DFT results

PBE+D2 predicts that a sheet of TiMoSe4 in Pmma (1 layer) has a theoretical electronic band gap of 0.00 eV.
r2SCAN gives the (010) surface plane of ordered NiGe0.5Si0.5 in P21/m, no. 11 (film 5.1 angstroms in thickness) a DOS near EF (about ±0.2 eV) of 0.425 states/eV per atom.
PBEsol gives Al2Cu3 in C2/m, no. 12 a min. internuclear distance of 2.523 Å.
PET-OMAD-S (machine-learned potential) predicts that the (11-20) surface plane of wurtzite InSb (film 7.0 angstroms in thickness) has an E_surf of 0.39 J/m2.
PBEsol predicts that a (111)-cut slab of CdZr3 (about 8 Å thick, with thallium in place of the outermost cadmium) has a DOS near EF (about ±0.2 eV) of 1.739 states/eV per atom.
SCAN predicts that substitutional N on the O site (N_{O}) (4-fold site) in ordered Sn0.5Si0.5O2 in Cmmm, no. 65 (12.5% N substitution) has a theoretical maximum bandgap in the neighbourhood of the Fermi energy of 1.815 eV and a theoretical gap between the highest occupied and lowest unoccupied levels of 1.815 eV.
HSEsol gives the (10-10) surface plane of InN (film 6.1 angstroms in thickness) a CBM depth below vacuum of 4.50 eV. Experimentally, InN (P63mc) has an electron affinity of 5.8 eV (approximate value).
LDA gives the (10-10) surface of Ti2HfCN2 in P-3m1 (8.0 Å film) a ⟨dNN⟩ of 2.012 Å, a film thickness (nucleus to nucleus) of 6.707 Å and a min. internuclear distance of 1.926 Å.